Computed values

We ran BLYP on BrH₃Sr₂ in P3̄m1, trigonal and found that its lowest zone-center optical phonon frequency (negative if imaginary) is 68.34 cm⁻¹, its average electronic part of the relative permittivity is 3.918 and its n∞ (orientational average) is 1.979.

When ordered Sr₀.₇₅Ca₀.₂₅O in P4̄3m, cubic is calculated with DFT-PBEsol, the hole effective mass (harmonic mean over directions) is 2.335 m_e, the G_VRH is 15.32 GPa, the modulus of elasticity (Hill average) is 42.82 GPa, the highest phonon frequency at q = 0 for the cell used in the calculation is 429.1 cm⁻¹, the energy of mixing ΔE_mix (reference states: CaO and SrO, both in space group F4̄3m) is 9.061 meV atom⁻¹ and the ν_VRH is 0.397.

We ran DFT-PBEsol on GeO₈Pb₃ in R3̄, rhombohedral and found that its G_VRH is 69.23 GPa, its modulus of elasticity (Hill average) is 182.6 GPa, its second-order elastic constant C11 is 276.7 GPa, its second-order elastic constant C12 is 133.0 GPa, its second-order elastic constant C13 is 96.42 GPa and its second-order elastic constant C33 is 305.6 GPa.

We ran DSH on S₂SeZn₃ in R3m, rhombohedral (ε_biax = +4.5% in the (0001) plane) and found that its computed smallest valence-to-conduction band gap at the same k-point is 3.053 eV.

When pyrochlore Lu2V2O7 in Fd-3m (-2.4% uniaxial strain along [110]) is calculated with MACE-MPA-0 (machine-learned potential), the lowest zone-center optical phonon frequency (negative if imaginary) is 41.36 cm⁻¹.

When Ba₂FInO₃ in P4/nmm, tetragonal is calculated with DFT-PBEsol, the lowest zone-center optical phonon frequency (negative if imaginary) is 40.30 cm⁻¹, the average electronic part of the relative permittivity is 3.958, the n∞ (orientational average) is 1.989 and the linear birefringence (e-ray index minus o-ray index) is -0.053.

We ran DFT-r2SCAN on HgLi₂Se₄Si in I4̄2m, tetragonal and found that its me* is 0.19 m_e.

We ran DFT-r2SCAN on ordered Cd₀.₅Hg₀.₅S in R3m, rhombohedral (remark: without LO-TO splitting) and found that its ω_max(Γ) is 291 cm⁻¹.